| Compound | Symmetry | Case | Method | Remark | Specific surface energy [J/m^2] |
|---|---|---|---|---|---|
| Cs2HgF6(110) slab | Fm-3m | 9.6 Å film | r2SCAN+SOC | doubtful: it includes the strain energy of another functional's geometry | 0.14 |
| Zr3Pt3ZnAl2(010) slab | Amm2 | 18.3 Å film | DFT-PBEsol | - | 2.22 |
| Ni4CuSe8(001) slab | F-43m | 14.8 Å film | DFT (LDA) | doubtful: it includes the strain energy of another functional's geometry | 0.55 |
| ScPt2Zn2Ga2 | R-3m | (0001) surface, 6.9 Å film | DFT-PBEsol | - | 1.30 |